Calculations on cerium-doped GeO$_2$ in the rutile (P42/mnm) structure (Ce on 6.25% of Ge sites, 2.2×10²¹ Ce atoms per cm³) (periodic array of neutral dopants, at the undoped r2SCAN lattice, site symmetry mmm, no spin-orbit coupling) with TASK on r2SCAN geometries (remark: not checked against measurements; another form is close in energy, and other methods may prefer it) yield a mean energy of the Ce f level in the conduction band (above the valence band edge) of 3.84 eV, a bottom of the Ce f level in the conduction band (above the valence band edge) of 3.66 eV, a top of the Ce f level in the conduction band (above the valence band edge) of 4.03 eV, a filling of the Ce f level in the conduction band of 0.0 % and a share on Ce of the Ce f level in the conduction band of 90 %.